First-principles data

## Ba₅Ga₂Al₃Sn intermetallic (No. 187), 119Sn nuclear gamma resonance (NGR) spectrum
r²SCAN results
δ(Sn) relative to CaSnO₃ or SnO₂: 1.95 mm/s
Sn Mössbauer ΔEQ: -0.14 mm/s
electric field gradient Vzz at Sn: 1.72 ×10²¹ V/m²
tin electric field gradient (EFG) asymmetry parameter: 0.00

## Sc₂Pd₃Sn intermetallic (No. 164)
r²SCAN results
average volume of scandium atoms by Bader partitioning: 10.6 Å³
average volume of palladium atoms by Bader partitioning: 21.6 Å³
average volume of tin atoms by Bader partitioning: 19.9 Å³